DFT results

optB88-vdW gives alpha-CsPbCl3 a m_h* (harmonic average over directions) of 0.213 m0.

DFT (PBEsol) gives LaNi2GaSi (I4mm) an electronic DOS in a window of about ±0.2 eV centered on the Fermi energy of 0.928 states/eV per atom.